DFT results

With rev-vdW-DF2, we obtain for OSiO adsorbed on the Ni/Si-terminated NiSi(111) surface a shortest O–Si bond length between adsorbate and surface of 1.67 Å, a shortest silicon-silicon bond from adsorbate to surface of 2.53 Å and a d_O–Si of the adsorbed species of 1.70 Å.